Simulation summary

* monoclinic HfO2, nearest-neighbor Ta_Hf–Mg_Hf pair: r²SCAN relative energy of the most stable configuration found at 4.54 Å separation (q = -1, closest pair set to zero) 0.25 eV